Pb3WO6 (No. 5) by r2SCAN meta-GGA -> formation energy per atom -1.69 eV per atom